Calculated properties

| crystal | symmetry | case | theory | result |
|---|---|---|---|---|
| tetragonal NbPd₄ | I4/m, #87 | (001) in-plane biaxial strain of -0.5% | r2SCAN | unit-cell parameter a 6.264 Å; lattice parameter c 3.873 Å; calculated density 11.33 g/cm^3; mean NN distance 2.758 Å; shortest Nb–neighbor distance in the first coordination shell 2.758 Å; longest Nb bond length in the first coordination shell 2.808 Å |
| tetragonal YScIn₂N₄ | I4/mmm, #139 | at a pressure of 4 GPa | HSE06 | unit-cell parameter a 4.650 Å; lattice parameter c 9.255 Å; calculated density 6.962 g/cm^3; mean NN distance 2.282 Å; shortest In–neighbor distance in the first coordination shell 2.314 Å; longest In bond length in the first coordination shell 2.327 Å |